Calculated properties

## Al4 Ge1 Ni5 (space group P4/mmm)
DFT-PBEsol results
E<sub>f</sub>: -0.57 eV atom⁻¹

## C5 Hf3 N1 Sc2 Y1 (space group P1)
PET-OMAD-S (machine-learned potential) results
E<sub>f</sub>: -0.86 eV atom⁻¹

## In3 K1 Sb2 Te2 (space group P-4m2)
PET-MAD-S 1.6 (machine-learned potential) results
E<sub>f</sub>: -0.51 eV atom⁻¹

## Co2 Ni1 Ti1 (space group I-4m2)
RPA@PBEsol results
remark: doubtful: it includes the strain energy of another functional's geometry
E<sub>f</sub>: -0.22 eV atom⁻¹

## Ca2 Cu1 O8 Pb1 Si2 (space group P-3m1)
MACE-MPA-0 (machine-learned potential) results
E<sub>f</sub>: -2.42 eV atom⁻¹

## SnNi5 (space group P-62m)
DFT-r2SCAN results
remark: doubtful
E<sub>f</sub>: -0.03 eV atom⁻¹

## strontium orthogermanate (space group I4/mmm)
MACE-MPA-0 (machine-learned potential) results
E<sub>f</sub>: -2.58 eV atom⁻¹

## Ba1 Nb4 O6 (space group P4/mmm)
DFT-PBEsol results
E<sub>f</sub>: -2.58 eV atom⁻¹